Computed values

CuMoZr2 in P4/mmm, no. 123, (110)-oriented surface, 9.4 Å film / MGGAC / density of electronic states g(E) within roughly 0.2 eV on either side of the Fermi level 0.930 states/eV per atom
D019 Ir3Mo / optB88-vdW / density of electronic states g(E) within roughly 0.2 eV on either side of the Fermi level 0.616 states/eV per atom
FePt5 in P4/mmm, no. 123 / TM / density of electronic states g(E) within roughly 0.2 eV on either side of the Fermi level 1.290 states/eV per atom / spin polarization near the Fermi level 2.76 % / largest on-site spin moment 3.013 μ_B
LiO3Ru in R3c, no. 161, (11-20)-oriented surface, 5.0 Å film / r²SCAN / density of electronic states g(E) within roughly 0.2 eV on either side of the Fermi level 0.543 states/eV per atom
BaPt3 in R-3m, (10-10) surface, 7.9 Å film / r2SCAN+SOC (remark: doubtful) / density of electronic states g(E) within roughly 0.2 eV on either side of the Fermi level 0.778 states/eV per atom
ordered SnSi1.5Ge0.5C2 in Imm2, no. 44 / PBEsol / density of electronic states g(E) within roughly 0.2 eV on either side of the Fermi level 0.230 states/eV per atom
Mg2InN in P63/mmc, (11-20) surface, 4.8 Å film / r²SCAN / density of electronic states g(E) within roughly 0.2 eV on either side of the Fermi level 0.468 states/eV per atom
Ti2Co, (001) film, about 10 Å thick ({100} on the underlying cubic axes), with Zr for the outermost Ti / HSE12s / density of electronic states g(E) within roughly 0.2 eV on either side of the Fermi level 0.501 states/eV per atom / spin polarization near the Fermi level 32.33 % / largest on-site spin moment 1.836 μ_B
AuBaMg2Si in I4mm, no. 107, (100)-oriented surface, 6.8 Å film / PBEsol (remark: doubtful) / density of electronic states g(E) within roughly 0.2 eV on either side of the Fermi level 0.598 states/eV per atom
Ti3VC2Sb2 in P3m1, (11-20) surface, 8.0 Å film / r2SCAN+SOC / density of electronic states g(E) within roughly 0.2 eV on either side of the Fermi level 0.477 states/eV per atom
Sn2Ta in I4/mcm, no. 140 / r2SCAN+SOC / density of electronic states g(E) within roughly 0.2 eV on either side of the Fermi level 0.532 states/eV per atom
MgHf2C in R3m, (11-20) surface, 4.9 Å film / HISS / density of electronic states g(E) within roughly 0.2 eV on either side of the Fermi level 0.782 states/eV per atom
AuTiZn2, slab cut parallel to the (110) plane, about 9 Å thick, with Ag for the outermost Zn / PBEsol / density of electronic states g(E) within roughly 0.2 eV on either side of the Fermi level 0.615 states/eV per atom / spin polarization near the Fermi level 16.74 % / largest on-site spin moment 0.573 μ_B
CoIr2Sc3 in P-3m1, no. 164, (10-10)-oriented surface, 11.6 Å film / PBEsol / density of electronic states g(E) within roughly 0.2 eV on either side of the Fermi level 0.591 states/eV per atom / spin polarization near the Fermi level -1.57 % / largest on-site spin moment 0.721 μ_B
AgSr8 in I4/mmm, no. 139 / r²SCAN / density of electronic states g(E) within roughly 0.2 eV on either side of the Fermi level 1.046 states/eV per atom
AlAuNb in P-6m2, no. 187, (11-20)-oriented surface, 10.9 Å film / MS-B86bl / density of electronic states g(E) within roughly 0.2 eV on either side of the Fermi level 0.592 states/eV per atom